First-principles data

O at the Σ5 symmetric tilt grain boundary on the (310) plane with [001] tilt axis in fcc Cu, most stable solute configuration, Γ = 1/0.81 atoms/nm² by DFT (r2SCAN) → smallest O-Cu spacing around the O solute 1.94 Å, Bader charge on the O solute atom -1.16 e, Voronoi volume of the O solute 8.5 Å^3